Calculated properties

Task: estimate the HISS result for a complex of a C-for-N substitution and the Al vacancy in wurtzite aluminum nitride (net spin 1 μB at charge +3 and 0 μB at charge +2) (remark: it has rearranged away from the named sites; the same atoms are lower as another defect; an unsure charge correction).
Answer: ΔQ (+3/+2) 2.15 amu^½ Å and ΔR_max between charge states +3 and +2 0.29 Å

Task: estimate the r2SCAN+rVV10 result for the band of the O-H stretch of hydrogen-bonded OH bonded to Si (the 3rd highest in wavenumber of 3 such; one mode per cell) at the reacting site after the step O-H* + Hf(NMe2)4 → O-Hf(NMe2)3* + HNMe2 on 4H-SiC(0001), with one OH on each top Si atom (1.0 nm² cell) (remark: an idealized termination; the product may have lower forms).
Answer: mean bond distance of the stretching bonds 1.038 Å, longitudinal interatomic force constant (Cartesian IFC) of the bond 21.0 eV/Å² and H···N hydrogen bond distance 1.62 Å

Q: What does ωB97X-D3(BJ) give for the product complex for the gas-phase ligand-exchange reaction Mo(CH3)2F4 + Al(CH3)3 → Mo(CH3)3F3 + Al(CH3)2F (singlet)?
A: The Mo–F distance (bond broken in the reaction) is 2.20 Å, the Mayer bond order for the molybdenum–fluorine bond that undergoes cleavage in the reaction is 0.31, the Al–C distance (bond broken in the reaction) is 5.27 Å, the Mayer bond order for the aluminum–carbon bond that undergoes cleavage in the reaction is 0.00, the Mo-C bond distance (bond that forms during the reaction) is 2.16 Å and the Mayer bond index of the Mo-C bond that the reaction creates is 1.05.

Q: What does RPBE//rev-vdW-DF2 give for SiH3SiH2 adsorbed on Ru/Si-terminated CsCl-type RuSi(110) precovered with 14.4 F per nm² (0.97 nm² cell) (remark: the same calculation in rev-vdW-DF2 missed its lab check on clean surfaces; the surface itself rearranges; the layer rearranges into a lower form than its reference; an adsorbed state may be short-lived; the search may have missed a lower arrangement of the layer; may include a further rebuilding of the surface; the layer is metastable)?
A: The E_form using SiH4 gas and H2 gas as references is 1.60 eV.

Q: What does RPBE//r2SCAN+rVV10 give for initially bare Ag(100), after adsorbing 24.1 F per nm² (1.33 nm² cell) (remark: a rebuilt layer, which a real surface needn't reach; r2SCAN+rVV10 missed its lab check on level shifts)?
A: The electronic work function is 5.07 eV and the change in surface work function compared with the surface before modification is 1.02 eV.

Task: estimate the hybrid DFT (HSE06) result for migration of the Sc(In)–V(In) pair in ZB indium phosphide (path: the lowest for long-range travel, charge -3) (remark: a rival form or path lies close; the same calculation in r2SCAN missed its lab check).
Answer: minimum eigenvalue of ΔPij = Pij(saddle) − ⟨Pij(ground state)⟩, averaged over orientations, P being the elastic dipole tensor (positive for expansion) -4.9 eV, ΔP2 (ΔP1 ≤ ΔP2 ≤ ΔP3), principal values of the saddle-point elastic dipole minus the orientation-averaged ground-state dipole, positive = expansive 0.0 eV and ΔP_max, largest principal elastic dipole of the transition state after subtracting the orientation-averaged ground-state dipole (positive for dilatation of the crystal) 3.7 eV

Task: estimate the rev-vdW-DF2 result for atomic S on the Rh(110) surface (1.6 S atoms/nm², most stable site).
Answer: height h of S above the top atoms of the bare surface 0.98 Å, S–Rh NN distance 2.30 Å and q_Bader(S) -0.37 e

Task: estimate the DFT (r2SCAN) result for Cl-doped Zn2SnO4 (P4122), 6.25% Cl_O, 3.1×10²¹ cm⁻³ (periodic array of neutral dopants, site beside 3 Zn and 1 Sn, at the undoped r2SCAN lattice, no spin-orbit coupling) (remark: not checked against measurements).
Answer: carrier group velocity at the Fermi surface divided by that of the pristine host band, corrected for the array's zone folding 0.95, Bloch character of the unfolded band at the Fermi energy 89 %, Cl-derived fraction of the band at the Fermi level EF 3.8 % and fraction of the band on the replaced host atom prior to doping, at the Fermi surface 3.6 %

Q: What does harmonic transition-state theory on optB88-vdW//rev-vdW-DF2 give for the reaction Cu(hfac)(cod)* + H* → Cu(cod)* + Hhfac* on Al/Cu-terminated η2-CuAl(001) (axes b < c < a) (Hhfac: hexafluoroacetylacetone (enol), cod: 1,5-cyclooctadiene, hfac: hexafluoroacetylacetonate) (remark: the same calculation in rev-vdW-DF2 missed its lab check on barriers; a lower path, on which other bonds change too, may exist; the path's real top is probably higher; probably too high; only an estimate, as no saddle converged)?
A: The log10(k_rev/s⁻¹) at 300 °C, per site at unit coverages is 1.0.

Task: estimate the r2SCAN-D4//ωB97X-D3(BJ) result for the gas-phase protolysis Ru(CH3)Cp(CO)2 + HBr → RuCpBr(CO)2 + CH4 (remark: the same calculation in ωB97M-V missed its lab check on activation energies).
Answer: enthalpy of the singlet transition state for step 2 of 2 relative to the separated reactants at 298 K 44.7 kJ mol⁻¹

Task: estimate the r2SCAN+rVV10 result for a shorted metal-ferroelectric-metal structure of Pca2_1 ZrO2(001) with Zr(0001) as top and bottom electrodes (8 cation planes thick, hcp Zr strained to fit the film, abrupt single-domain model, polarization counted from cubic fluorite) (remark: this method missed its lab check; the electrode is strained by up to 6.2%; an electrode reconstructed; includes any change in the interface's bonding).
Answer: change in electron barrier height on polarisation reversal (pointing away from the electrode minus towards it) 0.16 eV and effective screening length 0.013 Å

Q: What does r2SCAN+rVV10 give for the tetragonal polymorph of Hf0.5Zr0.5O2 (P42/nmc) with 9.38% of its cation sites taken by Ga and 9.38% by P (stress-free, one quasi-random Hf13Zr13Ga3P3O64 cell) (remark: this method missed its lab check; the tetragonal cell is distorted, and is tetragonal only on average)?
A: The direction-averaged clamped-strain static permittivity is 25.1, the smallest principal component of the clamped static dielectric tensor is 22.1, the intermediate principal value of the clamped static dielectric tensor is 24.6 and the ε_max^S (static, largest principal value) is 28.7.